DFT results

wurtzite InAs (space group P63mc) was studied in DFT-LDA (remark: doubtful: it includes the strain energy of another functional's geometry), where its E − EZB equals 9.53 meV atom⁻¹. Within rev-vdW-DF2, Ga3B3N4Sb2 (space group P-6m2) is found to have a mean atomic volume of 17.3 Å³ per atom. Within DFT (PBE), Fe2Co3Ni (space group Cm, no. 8) ((100)-plane biaxial strain: +0.75%) is found to have a mean atomic volume of 11.4 Å³ per atom. Within MACE-MPA-0 (machine-learned potential), PdNiGeSi (space group Pmc21, no. 26) (remark: without LO-TO splitting) is found to have an ω_max(Γ) of 331 1/cm.